We ran LDA on B4RuW (P-6m2) (remark: doubtful: it includes the strain energy of another functional's geometry) and found that its ΔH_f is -0.4 eV atom⁻¹.
When ordered SrMgSi0.5Sn0.5 (P21/m) is calculated with r2SCAN+rVV10, the ΔH_f is -0.6 eV atom⁻¹.
When Mo2W2ReS9Te (Cm) is calculated with HSE06+D3(BJ), the ΔH_f is -0.8 eV atom⁻¹.
When K2MnHgCl6 (P-1) is calculated with PET-OMat-S (machine-learned potential) (remark: not the ground state), the ΔH_f is -1.5 eV atom⁻¹.